Calculated properties

According to PBE0-D3(BJ), the gas-phase reaction MoOF2 → MoF2 + O (remark: not checked against measurements) has an enthalpy of reaction at 298 K of 637.9 kJ mol⁻¹ and an entropy change of the reaction at 298 K and 1 bar of 138 J/(mol K).

At the RPBE on r2SCAN+rVV10 geometries level, a LaNiO₃/t-PbZr₀.₅Ti₀.₅O₃ (P4mm)/LaNiO₃ (001) junction with NiO₂-terminated electrodes at zero bias (short circuit) (17 cation planes thick, ending in PbO, ordered alloy, cubic perovskite LaNiO3 strained to fit the film, abrupt single-domain model) (remark: not checked against measurements; the electrode is strained by up to 5.1%; sensitive to spin; carriers spilled into the film in r2SCAN+rVV10, so barriers and fields reflect a pinned band edge, not the interface) shows an E⊥ in the film (normal to the film plane, negative if opposing P) of -3.5 MV/cm.

According to LAK on r2SCAN geometries, an O atom (bonded to 1 In and 2 Ga; 2.71 Å from the defect) at an O vacancy holding one H (charge +1; as H on metal; the missing O was bonded to 1 In, 2 Ga and 1 Zn; nearest metals Ga at 1.9 Å, Zn at 2.1 Å, In at 2.3 Å, Ga at 2.5 Å and Ga at 2.9 Å) in amorphous form of InGaZnO₄ (remark: such values missed their lab check; a learned potential made the glass) has a ¹⁷O C_Q of 5.05 MHz.

According to r2SCAN on r2SCAN+rVV10 geometries, a Hf atom (bonded to 4 Cl, and to 2 N of the surface) of intact adsorbed HfCl4 on AlN(101̄0) fully covered with Al-NH₂ and N-H groups (one NH₂ per top Al, one H per top N) (areal coverage of 1.08 per square nanometer) has a Bader atomic charge q(Hf) in the electronic ground state of 2.44 e, an atoms-in-molecules (AIM) charge on Hf with the core vacancy present and its charge counted of 2.45 e and a Bader electrons gained by the adsorbate upon core-hole creation (overestimates the charge transfer) of 0.27.

According to HSE06-D3(BJ)//r2SCAN+rVV10, bis(ethylcyclopentadienyl)ruthenium adsorbed on a full inhibitor layer of 1,2,4-triazole (bound by triazole + OH* → C2H2N3* + H2O; 3.4 per nm²) on non-crystalline SiO₂ with 4.1 surface OH groups per square nanometer (1.45 nm² surface unit cell) (remark: not checked against measurements; one patch of a glass that a learned potential made; the slab has a lower form) has a non-dissociative adsorption energy (negative if bound) of -0.83 eV.

According to scalar-relativistic Hartree-Fock, an isolated system of one neutral zirconium atom and one neutral bismuth atom (lowest-energy electronic solution found, vs. two non-interacting atoms) (remark: not checked against measurements; lacks spin-orbit coupling, which matters here) has a pair interaction energy at an interatomic distance of 1.1 Å of 203.5 eV, a pair interaction energy at an interatomic distance of 1.2 Å of 138.5 eV, a pair interaction energy at an interatomic distance of 1.3 Å of 95.46 eV, a pair interaction energy at an interatomic distance of 1.4 Å of 66.27 eV, a pair interaction energy at an interatomic distance of 1.5 Å of 46.27 eV and a pair interaction energy at an interatomic distance of 1.6 Å of 32.53 eV.

At the HSE06 on r2SCAN geometries level, an In atom (bonded to 5 O; 2.84 Å from the defect) at interstitial H (charge -1; as H on metal; nearest metals Zn at 1.6 Å, Zn at 1.7 Å, Zn at 2.7 Å, Zn at 2.8 Å and In at 2.8 Å) in amorphous In-Zn oxide (In:Zn = 1:5) (remark: such values missed their lab check, which had only other elements; a learned potential made the glass; usually not the lowest form at this charge) shows a ¹¹⁵In NQCC (C_Q) of -121 MHz.

According to binary-encounter-Bethe (BEB) theory on Hartree-Fock orbitals with an ωB97M-V threshold, gaseous Mo(MeCp)(CO)2(NO) (name: dicarbonyl(methylcyclopentadienyl)(nitrosyl)molybdenum) (remark: not checked against measurements; its ionization threshold is unsure; Hartree-Fock's electronic state may differ from DFT's) has a total electron ionization cross section at 50 eV of 23.6 Å², a total electron ionization cross section at 70 eV of 25.5 Å², a total electron ionization cross section at 100 eV of 25.4 Å², a total electron ionization cross section at 200 eV of 20.9 Å², a total electron ionization cross section at 500 eV of 12.6 Å² and a total electron ionization cross section at 1000 eV of 7.73 Å².

According to RPBE//rev-vdW-DF2, the Al(CH₃)Cl* fragmentation step giving AlCl* + CH₃* on a θ-CuAl₂(001) slab terminated by Al has an activation energy (Ea) relative to the adsorbed reactant state of 0.64 eV.

According to DFT-LDA, lead-doped HfO₂ in the polar Pca2_1 phase, Pb on 3.12% of cation sites with compensating V_O on 1.56% of O sites (cell and ions relaxed to zero stress, single Hf₃₁PbO₆₃ SQS cell, single-domain state, 1 along the long axis, 3 along P measured from the fluorite phase) (remark: not checked against measurements) has a piezoelectric tensor component d33 of -2.4 pm/V, a piezoelectric tensor component d31 of -1.5 pm/V, a piezoelectric tensor component d32 of -2.5 pm/V, a piezoelectric tensor component d15 of -1.6 pm/V, a piezoelectric tensor component d24 of 7.4 pm/V and a d33,f of a substrate-clamped film along the c axis of -3.74 pm/V.

According to rev-vdW-DF2//r2SCAN+rVV10, the reaction SiMe(NMe2)3 → SiMe(NMe2)2* + NMe2* (SiMe(NMe2)3 = tris(dimethylamino)(methyl)silane) on pristine (100) surface of TiN (1.16 nm² surface unit cell) (remark: not checked against measurements) has an adsorbed-product state energy with respect to the isolated reactants of -0.88 eV.

At the harmonic transition-state theory on RPBE//rev-vdW-DF2 level, cyclo[C(CHCH₃)CHCH(O)CHCHCH]_ads → cyclo[C(CHCH₂)CHCH(O)CHCHCH]_ads + H_ads at the molybdenum (111) surface shows a log10 k_fwd (s⁻¹) at 200 °C of 10.1, a log10 k_fwd (s⁻¹) at 300 °C of 10.7, a log10 k_fwd (s⁻¹) at 400 °C of 11.1 and a common logarithm of the rate constant of the back reaction in s⁻¹ per site, at 300 °C and unit coverages of 7.0.

At the r2SCAN+rVV10 level, a (0001)-cut slab of B4 (wurtzite, P63mc) GaN with 4 cationic layers and vacuum on both sides (3 H⁺ on the negative surface balanced by as many OH⁻ on the positive surface, adsorbed in a 35 Å² (2×2) cell) (remark: not checked against measurements) shows a γ_surf (mean of both faces, relative to the crystal and free H2O at 0 K) of 0.31 J/m2 and an energy relative to bulk wurtzite (P63mc) and isolated H₂O at 0 K of 86.0 meV per cation.

According to HSE06+rVV10 on r2SCAN+rVV10 geometries, a single Mg atom on freestanding graphene with a four-atom vacancy (one C atom and its three neighbours missing) (remark: not checked against measurements; leaving the opening costs more) has an energy barrier for passing through the monolayer from the landing site of 0.01 eV.

At the RPBE//rev-vdW-DF2 level, SiH₃N(CH₃)₂_ad → SiH₂N(CH₃)₂_ad + H_ad on PtSi (011) (Si-terminated, axes b < a < c) (remark: not checked against measurements) shows a ΔE_rxn (species adsorbed separately) of -1.04 eV.

At the HSE06 at r2SCAN's lattice level, a complex of a substitutional Zr impurity at the Al site and a substitutional C impurity at the Al site in alpha-Al₂O₃ (charge +2, C3 symmetry, local vibrational mode: the 2nd highest of 2, mostly of atoms other than the defect's C) (remark: its lab check passed, but had no case like this) shows a harm. freq. of 1079 cm-1.

According to hybrid DFT (HSE06), O interstitial in amorphous In-Ga-Zn-O (In:Ga:Zn = 4:1:1) (at a site where it rests at charge 0 as a peroxide ion, with O bonded to In at 2.32 Å, In at 2.35 Å, Zn at 2.49 Å, and O bonded to In at 2.24 Å, In at 2.27 Å, In at 2.62 Å, Fermi level at the conduction band minimum, against ½O2) (remark: a learned potential made the glass; not checked against measurements, and a related check on crystals missed; a single hole may be bound too weakly; one site in one model; includes a lasting rearrangement of the glass) has an E_form, charge state -1 of 0.39 eV.

According to HSE06-D3(BJ)//r2SCAN+rVV10, the etch step (*Si)2(*SiH)Ge(OH) + H2O(g) + H2O(g) → (*Si)(*SiH)Ge(OH)2 + *SiH + H2O(g) (H2O breaking the Ge-Si back bond, with a second H2O as the proton's relay) on H-covered Si₀.₅Ge₀.₅(100) surface (2×1, 1 H on each dimer atom) (attack on the 2.41 Å bond of the Ge with pre-reaction bonds to O (1.81 Å) and Si (2.40, 2.41, 2.46 Å), in a cell of 1.22 nm²) (remark: r2SCAN+rVV10 missed its lab check on barriers; one random arrangement of the alloy) has an Ea (from the adsorbed state) of 2.20 eV, an ETS (relative to separated reactants) of 1.30 eV and a reverse barrier height measured from the adsorbed product state of 1.31 eV.

At the DFT (r2SCAN) level, Nb (Im3̄m, cubic) (sheared along [11̄1] on (110), cell otherwise free to relax) (remark: the structure may change to another form before the highest stress) shows an interatomic distance of the Nb-Nb neighbours stretched most by the load at 17.5% strain in shear of 3.086 Å, an interatomic distance of the Nb-Nb neighbours stretched most by the load at 21% strain in shear of 3.122 Å, an interatomic distance of the Nb-Nb neighbours stretched most by the load at 22.8% strain in shear of 3.137 Å and an interatomic distance of the Nb-Nb neighbours stretched most by the load at 24.5% strain in shear of 3.148 Å.

At the r2SCAN+rVV10 level, the intermediate state of parallel-stacked bilayer GaS midway between the AbbA BccB and AbbA CaaC configurations (stacking listed bottom to top, anions in uppercase, symmetric dual-gate doping, electronic temperature 300 K, fixed atomic positions) (remark: not checked against measurements) shows an electronic free energy relative to AbbA BccB stacking with 3×10¹³ holes per cm² of 13.76 meV per unit cell, an electronic free energy relative to AbbA BccB stacking with 1×10¹³ holes per cm² of 13.48 meV per unit cell, an electronic free energy relative to AbbA BccB stacking with 0.3×10¹³ holes per cm² of 13.31 meV per unit cell, an electronic free energy relative to AbbA BccB stacking with no carriers of 13.23 meV per unit cell, an electronic free energy relative to AbbA BccB stacking with 0.3×10¹³ electrons per cm² of 13.26 meV per unit cell and an electronic free energy relative to AbbA BccB stacking with 1×10¹³ electrons per cm² of 13.29 meV per unit cell.

At the hybrid DFT (HSE06) level, a substitutional Bi impurity at the Hf site in m-HfO₂ (total magnetization (μB): 0 for q = +1, 1 for q = 0) (remark: one charge is never the lowest (negative U); the host also self-traps holes; such values missed their lab check) shows a full width at half maximum of the emission band at 0 K for hole capture at charge 0 of 0.56 eV.

At the r2SCAN+rVV10 level, the reaction GeH4(g) + Cl* → H* + GeH3Cl(g) (exchange with a surface group; the two bonds swap partners) at a surface Si atom on Si(001)-(2×1):Cl at an in-plane strain of −3.0% (surface cell area 2.22 nm²) shows a H-Si internuclear distance across the new bond in the optimized product structure of 1.49 Å.

According to r2SCAN+rVV10, SiCl2 adsorbed on Ru(0001), with a full layer of H in fcc hollows (coverage 0.99 per nm², intact) (remark: a lower site may have been missed; a bond of the surface opens) has a net Bader charge of the adsorbate of 0.59 e and a change in surface work function due to the adsorbate of 0.21 eV.

At the RPBE//rev-vdW-DF2 level, tmeda adsorbed on Si-terminated CoSi2(111) precovered with 16.1 Si per nm² (1.12 nm² cell, tmeda: tetramethylethylenediamine) (remark: the same calculation in rev-vdW-DF2 missed its lab check on clean surfaces) shows a binding energy to the surface (negative if bound) of 0.71 eV and a change in adsorption energy relative to the clean surface (positive = weaker binding) of 0.65 eV.

According to transition-state theory on r2SCAN+rVV10, the reaction MoCl4* + H2 → MoHCl3* + HCl on Cu2O(100) with 5.6 bridging OH per nm² (a model of copper's native oxide), carrying the product of O-H* + MoCl5 → O-MoCl4* + HCl (1.43 nm² cell, gas at 10 Pa) (remark: not checked against measurements) has a kB T² d ln k_des/dT for the gaseous product at 250 °C of 0.31 eV, a log10 of the attempt frequency for desorption of the volatile product in s⁻¹ at 250 °C of 14.8 and a log10 of the first-order rate constant for desorption of the gaseous product in s⁻¹ at 250 °C of 11.8.

At the LAK + defect scattering theory level, off-center substitutional C at the Si site in Mo₃Si (Pm3̄n, cubic) (remark: not checked against measurements) shows a dilute-limit defect resistivity per at.% of 6.51 μΩ cm per at.%.

At the harmonic transition-state theory on r2SCAN+rVV10//rev-vdW-DF2 level, the elementary step RhCl(CO)₂* + O* ⟶ RhCl(CO)* + CO₂* on O-precovered Rh(111) at 6.0 O per nm² (1.01 nm² surface supercell) (remark: the same calculation in rev-vdW-DF2 missed its lab check on clean surfaces' barriers; the layer rearranges into a higher form than its reference, and a lower one may exist; the barrier may be too low, as DFT didn't follow the whole path; the slab's lower magnetic state isn't used; may be too fast, as any rise to the separated fragments isn't counted) shows a log10 of the forward rate constant in s⁻¹ at 200 °C, per site at unit coverages of -1.2, a log10 of the forward rate constant in s⁻¹ at 300 °C, per site at unit coverages of 1.3 and a log10 of the forward rate constant in s⁻¹ at 400 °C, per site at unit coverages of 3.0.

According to r2SCAN+rVV10, tetragonal (P42/nmc) HfO2 with Dy on 6.25% of the cation sites and compensating vacancies on 1.56% of the O sites (stress-free, one quasi-random Hf30Dy2O63 cell) has an average QTAIM atomic charge of Dy of 2.22 e, an average QTAIM atomic charge of Hf of 2.74 e and an average QTAIM atomic charge of O of -1.37 e.

At the HSE06 (relaxed in HSE06) level, an interstitial O₂ molecule in amorphous In-Ga-Zn oxide (In:Ga:Zn = 1:3:6) (mean of void-adjacent sites) (remark: a learned potential made the glass; not checked against measurements, and a related check on crystals missed) shows a (0/−2) level's depth below the conduction band minimum of 0.75 eV, a (0/−1) level's depth below the conduction band minimum of 0.78 eV and a (−1/−2) level's depth below the conduction band minimum of 0.72 eV.

At the CCSD(T)//ωB97X-D3(BJ) level, the gas-phase dissociative electron attachment e⁻ + Mn(EtCp) → Mn + EtCp⁻ (remark: not checked against measurements) shows a thermodynamic threshold energy at 0 K of 0.77 eV.

At the ωB97X-D3(BJ) level, gaseous GeH2(GeH3)⁺ (singlet, cation of: (germyl)dihydridogermanium) shows a center-to-ligand Ge-H separation of 1.528 Å, an interatomic distance d(Ge-Ge) of 2.442 Å, a smallest Ge-Ge-H angle (at the central atom) of 124 degrees, a largest Ge-Ge-H angle (at the central atom) of 125 degrees and a H-Ge-H angle (at the central atom) of 111 degrees.

According to r2SCAN on HSE06 geometries, a complex of a substitutional C impurity at the N site and a substitutional B impurity at the Si site in beta-Si₃N₄ (charge +1, spin 1/2, on the N site with 3 Si at a mean 1.73 Å, about C1 symmetry, nucleus: Si with 4 N at 1.71 to 1.91 Å, 2.81 Å from the atom with the most spin) (remark: the isotropic part lacks core polarization) has a ²⁹Si isotropic hyperfine coupling constant of -59.8 MHz and an axial component b of the ²⁹Si hyperfine tensor (A∥ = a + 2b) of -3.85 MHz.